First-principles data

[GGA-PBEsol] Cs2PdBr4 in P4/mmm, Se substituting for Br, 1 in 16: total spin magnetic moment of the cell = 1 Bohr magnetons, largest atomic spin magnetic moment = 0.452 Bohr magnetons
[GGA-PBE] K2S in Fm-3m, (111) surface, 12.9 Å film: conduction band minimum below the vacuum level = 1.15 eV
[SevenNet-0 (machine-learned potential)] corundum-type Ti2O3 in R-3c, (0001) surface, 9.3 Å film: E_surf = 1.12 J m-2
[GGA-PBEsol] Heusler FeCo2Ge in Fm-3m, (110) surface, 6.0 Å film: workfunction = 4.85 eV